At the PBE+D3(BJ) level, a neutral Ti vacancy (next to 6 S) in Ti2Sn2S7Se (space group P3m1) (36-atom cell) shows a theoretical occupied-unoccupied gap of 0.000 eV.

According to DFT (LDA), a neutral Ga vacancy in GaAlSb2 (space group Cm) (under -1% of biaxial strain in the (11-20) plane, 32-atom cell) has a theoretical occupied-unoccupied gap of 0.000 eV.

According to DFT (PBEsol), a neutral Al antisite on the As site (site 6 of 7) in Al<sub>8</sub>As<sub>7</sub>Sb (space group Pm, no. 6) (32-atom cell) has a theoretical occupied-unoccupied gap of 0.000 eV.

At the DFT (LDA) level, P incorporated on the Si sublattice (site 4 of 4) in GeSi (space group P3m1, no. 156) (1 in 16) shows a theoretical occupied-unoccupied gap of 0.000 eV.

According to DFT (PBEsol), Hg<sub>2</sub>S<sub>2</sub>Te<sub>3</sub>Zn<sub>3</sub> (space group Cm, no. 8) has a theoretical occupied-unoccupied gap of 0.000 eV.

According to PBE+D3(BJ), Sb incorporated on the Mo sublattice (next to 3 S and 3 Se) in Mo<sub>2</sub>S<sub>3</sub>Se (space group Pmn2<sub>1</sub>, no. 31) (12.5% Sb) has a theoretical occupied-unoccupied gap of 0.000 eV.

At the rev-vdW-DF2 level, a neutral Mo antisite on the Te site (next to 3 W) in MoSe<sub>2</sub>Te<sub>2</sub>W (space group P3m1, no. 156) (24-atom cell) shows a theoretical occupied-unoccupied gap of 0.000 eV.

According to r²SCAN+rVV10, a neutral W vacancy in WMoSe3Te (space group P3m1) (24-atom cell) (remark: doubtful: the moment doesn't fit the electron count, so bands are partly filled on this k-mesh) has a theoretical occupied-unoccupied gap of 0.000 eV.

According to DFT (PBE), a neutral N vacancy (site 1 of 6) in GaAl2N3 (space group Cm) (36-atom cell) has a theoretical occupied-unoccupied gap of 0.000 eV.

According to B3LYP, a neutral Ge monovacancy (next to 3 Ge and 1 Sn) in Ge<sub>3</sub>Sn (space group P6<sub>3</sub>mc, no. 186) (32-atom cell) (remark: doubtful: the moment doesn't fit the electron count, so bands are partly filled on this k-mesh) has a theoretical occupied-unoccupied gap of 0.000 eV, a total spin moment m<sub>s</sub> of the cell of 0.500 μ_B and a largest on-site spin moment of 0.069 μ_B.

According to PBE0, Zn substituting for Ru (site 2 of 2) in PtPdRu2Si4 (space group Pm) (12.5% Zn) (remark: doubtful: the step to a band edge, which was taken from another method's bands, may not hold here) has a theoretical occupied-unoccupied gap of 0.000 eV.

At the DFT (PBEsol) level, Ga<sub>3</sub>In<sub>2</sub>Sb<sub>5</sub> (space group Imm2, no. 44) shows a theoretical occupied-unoccupied gap of 0.000 eV.

According to DFT (r2SCAN), Mn incorporated on the Sc sublattice (site 2 of 2) in Au<sub>2</sub>GeSc<sub>2</sub>Sn (space group P-4m2, no. 115) (1 in 8) (remark: doubtful: the moment doesn't fit the electron count, so bands are partly filled on this k-mesh) has a theoretical occupied-unoccupied gap of 0.000 eV.

According to DFT (LDA), Ga substituting for Cd in CdO (space group P42/mnm) (1 in 16) has a theoretical occupied-unoccupied gap of 0.000 eV.

According to DFT (LDA), Bi incorporated on the Te sublattice (3-fold site) in rhombohedral antimony telluride (space group R-3m, no. 166) (under +3% of biaxial strain in the (0001) plane, 4.76% Bi) has a theoretical occupied-unoccupied gap of 0.000 eV.

According to PBE+rVV10L, a neutral O monovacancy (3-fold site) in BaO<sub>6</sub>PbZr<sub>2</sub> (space group Amm2, no. 38) (30-atom cell) (remark: doubtful) has a theoretical occupied-unoccupied gap of 0.770 eV.